Computed values

GaMgTlI2Br4 (#5) | r2SCAN meta-GGA | electron effective mass: 0.88 electron masses
ZnY6GeN8 (#111) | GW (G₀W₀@HSE06) | calculated smallest direct gap: 1.465 eV
ordered Ba0.125Sr0.875Pb2 (#6) | PET-OMat-S (machine-learned potential) | shear modulus (Hill average): 9.19 GPa | Young's modulus (Hill average): 24.76 GPa | Poisson's ratio (Hill average): 0.347 | longitudinal speed of sound in a polycrystal: 2.206 km/s | transverse speed of sound in a polycrystal: 1.067 km/s | elastic Debye temperature: 109.3 K
TlAg2NaCl6 (#146) | PET-OMat-S (machine-learned potential) | volume: 26.0 Å³ per atom
Ir5Ta (#65), -0.75% (001) biaxial strain | HSE06 hybrid DFT | volume: 14.4 Å³ per atom
Cd2Hg2SSe2Te (Amm2) | r2SCAN meta-GGA | formation energy: -0.45 eV per atom
Ca4MnFeN4 (Cm) | DFT (PBEsol) (remark: not the ground state) | density: 3.671 g/cm³ | mean distance to the nearest neighbour: 2.028 Å | lattice constant a: 10.68 Å | lattice constant b: 4.926 Å | lattice constant c: 6.545 Å | β of the conventional cell: 120.7 °
Pt2B (#58) | r2SCAN meta-GGA | formation energy: -0.29 eV per atom
YLi2O6I (#148) | r2SCAN meta-GGA | lattice constant a: 5.137 Å | lattice constant c: 15.16 Å | density: 4.682 g/cm³ | mean distance to the nearest neighbour: 1.933 Å | shortest distance from Li to its first shell of neighbours: 1.964 Å | longest distance from Li to its first shell of neighbours: 1.964 Å
TlAu3Sc4 (#166), at 3 GPa | HSE06 hybrid DFT | calculated band gap: 0.00 eV
Cu2SnCl6 (R3), +1.5% biaxial strain in the (0001) plane | rVV10 (remark: without LO-TO splitting) | highest zone-center phonon: 263 cm⁻¹
MgCaPH (#129) | TPSSh | volume: 17.4 Å³ per atom
Pb5S2Se2Te (R3m) | HSE06 hybrid DFT | calculated band gap: 0.84 eV
InIr2Y2 (#71) | SCAN | density of states within about 0.2 eV of the Fermi level: 0.654 states/eV per atom
Ag3Ga (Pm-3m) | PBEsol+SOC | formation energy: -0.02 eV per atom
Pt3Hf5 (#115) | PET-MAD-S 1.6 (machine-learned potential) | elastic constant C44: 20.60 GPa | Poisson's ratio (Hill average): 0.374 | longitudinal speed of sound in a polycrystal: 3.550 km/s | transverse speed of sound in a polycrystal: 1.593 km/s | elastic Debye temperature: 202.3 K
HSbS2 (#12), +0.8% (010) biaxial strain | PBEsol+D3(BJ) | volume: 18.9 Å³ per atom
ordered Sc0.2In0.6Ga0.2N (#160), -1.5% (0001) biaxial strain | r2SCAN meta-GGA | calculated band gap: 0.79 eV
Mg4Zn3In (P4/mmm) | vdW-DF-C09 | calculated band gap: 0.00 eV
Ca2ScWS3O3 (P1) | vdW-DF-cx (remark: doubtful: a missing or small moment may come from starting with too little spin, or none) | calculated band gap: 0.00 eV
TiMo (Imma) | r2SCAN meta-GGA (remark: without LO-TO splitting) | highest zone-center phonon: 269 cm⁻¹
CoPt3 (Pm-3m), -1.5% biaxial strain in the (001) plane | DFT (PBEsol) | lowest optical phonon at the zone centre (negative if imaginary): 115.6 cm⁻¹
ordered Ba0.2Sr0.8 (#166) | DFT-LDA | calculated band gap: 0.00 eV
Sn3RhLa (#107) | rMS-RPBEl | density of states within about 0.2 eV of the Fermi level: 0.357 states/eV per atom